Compound & Space group & System & Method & Remark & Formation energy [eV per atom] \\
\hline
monoclinic B4InSb5 & Cm & - & PBEsol & - & 0.42 \\
hexagonal Br2MoN2Nb & P-6m2 & - & PBEsol & - & -0.10 \\
ordered W0.5Mo0.5SeTe & - & two-dimensional crystal & PET-OMAD-S (machine-learned potential) & - & -0.34 \\
tetragonal ordered Sr0.5Ba0.5HfO3 & P4/mmm & - & LAK & doubtful: it includes the strain energy of another functional's geometry & -3.73 \\
monoclinic CdMg2O3 & Cm & - & PBE & - & -2.08 \\
HfTiPt2S8 & C2/m & - & AM05 & doubtful: it includes the strain energy of another functional's geometry & -0.77 \\
monoclinic LiP2Se6V & C2 & - & rSCAN & doubtful: it includes the strain energy of another functional's geometry & -0.58 \\
monoclinic ordered In0.5Ga0.25Al0.25P & Cm & - & r2SCAN & - & -0.49 \\
trigonal Al2B2N3P & P3m1 & - & PET-OMAD-S (machine-learned potential) & doubtful: it includes the strain energy of another functional's geometry & -0.69 \\
GeBi3SbSe7 & P3m1 & - & rev-vdW-DF2 & - & -0.34 \\
rhombohedral Co4GaMn2Si & R-3m & - & PBE & doubtful: it includes the strain energy of another functional's geometry & -0.35 \\
BaSr2Sn3O9 & P4/mmm & - & SevenNet-0 (machine-learned potential) & - & -2.22 \\
rhombohedral AlLaLuO6Sc & R3 & - & r2SCAN & - & -3.57 \\
hexagonal AgLaNi & P-6m2 & - & vdW-DF & - & -0.25 \\
cubic ordered Sn0.75Si0.25C & P-43m & - & PBEsol & - & 0.56 \\
BaPbO2 & R-3m & - & r2SCAN+rVV10 & - & -1.62 \\